Computed values

Crystal & Space group & System & Theory & Result \\
\hline
Al$_{16}$Rh$_{7}$Ti$_{6}$ & Fm-3m & - & LDA & electronic DOS in a window of about ±0.4 eV centered on the Fermi energy 0.560 states/eV per atom \\
ordered Cd$_{0.4}$Zn$_{0.6}$S$_{0.2}$Se$_{0.8}$ & R3m & - & HISS & calculated largest E$_{g}$ near the Fermi energy 2.294 eV; calculated occupied-unoccupied gap 2.294 eV \\
LaBiO2Te & Fmm2 & - & HSE06 & calculated VBM–CBM gap 1.42 eV \\
Li2ScMnS4 & P2/m & neutral Li-on-Mn antisite, 32-atom cell & PBEsol & electronic DOS in a window of about ±0.4 eV centered on the Fermi energy 0.158 states/eV per atom; spin polarisation near the Fermi level 34.24 %; net spin magnetization integrated over the cell 10 Bohr magnetons; largest atomic spin magnetic moment 3.404 Bohr magnetons \\
LaPdBi2 & - & (101) film, about 8 Å thick (on the ordered crystal's own axes), with Sb for the outermost Bi & r2SCAN & workfunction 4.28 eV \\
KAuCdS2 & P2/c & (010) surface, 5.3 Å film & vdW-DF-C09 & calculated VBM–CBM gap 1.97 eV \\
CoNi$_{2}$Pt$_{2}$ & R3m & - & PBEsol & electronic DOS in a window of about ±0.4 eV centered on the Fermi energy 1.333 states/eV per atom; spin polarisation near the Fermi level -53.54 %; largest atomic spin magnetic moment 1.883 Bohr magnetons \\
Pb$_{2}$Se$_{3}$Tl$_{2}$(110) surface & C2/m & 12.4-Å-thick slab & HSE06 & average nearest-neighbor distance 2.853 angstrom; slab thickness d between the centres of the outermost atoms 10.94 angstrom; minimum distance between any two atoms 2.727 angstrom \\